{"compound": "SnI2", "space_group": "Pnma", "method": "r2SCAN+rVV10", "remark": "without LO-TO splitting", "highest zone-center phonon [cm-1]": 148}
{"compound": "NaNO", "space_group": "P-1", "method": "r2SCAN meta-GGA", "remark": "without LO-TO splitting", "highest zone-center phonon [cm-1]": 1418}
{"compound": "LiPF6", "space_group": "R-3", "method": "r2SCAN+rVV10", "remark": "without LO-TO splitting", "highest zone-center phonon [cm-1]": 945}
{"compound": "Mo4O11Br2", "space_group": "C2", "method": "r2SCAN+rVV10", "remark": "without LO-TO splitting", "highest zone-center phonon [cm-1]": 946}
{"compound": "CsHf2Se3F3", "space_group": "P-3", "method": "r2SCAN+rVV10", "remark": "without LO-TO splitting", "highest zone-center phonon [cm-1]": 581}
{"compound": "KNa3Mg4(BO3)4", "space_group": "R3", "method": "r2SCAN meta-GGA", "remark": "without LO-TO splitting", "highest zone-center phonon [cm-1]": 1332}
{"compound": "RbNaMg2F6", "space_group": "Cmc21", "method": "r2SCAN meta-GGA", "remark": "without LO-TO splitting", "highest zone-center phonon [cm-1]": 505}
{"compound": "Tl2InTaTe4", "space_group": "I-42m", "method": "r2SCAN+rVV10", "remark": "without LO-TO splitting", "highest zone-center phonon [cm-1]": 224}